Calculated properties

With MACE-MPA-0 (machine-learned potential), we obtain for AlSc$_5$YN$_7$ in R3m, rhombohedral (-3% uniaxial strain along [1-100]) an energy relative to the unstrained cell of 11.56 meV/atom and a uniaxial stress, positive in tension of -10.89 GPa.